F/Mo(100), the most weakly bound atom of an adsorbed layer of 10.1 F atoms/nm² (8 per cell), with the others left on the surface, most stable site; rev-vdW-DF2; largest displacement of a host atom (in the cell, from all its F atoms together): 0.23 Å; strain energy of the host lattice (in the cell, from all its F atoms together): 0.85 eV